Computed values

PBEsol gives 8H-ZnS (biaxial ε_∥ = -3%, (0001) plane) a strain energy of 18.59 meV per atom and a mean in-plane stress (negative in compression) of -5.172 GPa.

PBEsol gives CdTe (+1% [111] uniaxial strain, lateral dimensions fixed) a strain energy of 0.550 meV per atom and a uniaxial stress (+ tensile, − compressive) of 0.674 GPa.

PBE gives CaMgB8 [Pmn21] (-1.5% biaxial strain in the (001) plane, other dimensions held) a strain energy of 5.263 meV per atom and a mean in-plane stress (negative in compression) of -5.946 GPa.

PBE+D3 predicts that 2H-SnS2 [No. 164] (uniaxial strain ∥ [1-100]: -2.4%) has a strain energy of 4.875 meV per atom and a uniaxial stress (+ tensile, − compressive) of -2.799 GPa.

r²SCAN+D3(BJ) predicts that ScIn2GaO6 [No. 146] ((0001) in-plane biaxial strain of -3.6%, no out-of-plane cell relaxation) has a strain energy of 50.29 meV per atom and a mean in-plane stress (negative in compression) of -21.00 GPa.

PBEsol gives ordered In0.25Ga0.75N [No. 156] (biaxial ε_∥ = +1%, (0001) plane) a strain energy of 2.531 meV per atom and a mean in-plane stress (negative in compression) of 3.404 GPa.

MACE-MPA-0 (machine-learned potential) gives Nb2AlC MAX phase [No. 194] ((11-20) in-plane biaxial strain of -3%, no out-of-plane cell relaxation) a strain energy of 33.66 meV per atom and a mean in-plane stress (negative in compression) of -13.52 GPa.

MACE-MPA-0 (machine-learned potential) gives Ag6Cu6Sn3Sb [Pmm2] (-4.5% biaxial strain in the (001) plane, other dimensions held) a strain energy of 47.44 meV per atom and a mean in-plane stress (negative in compression) of -11.44 GPa.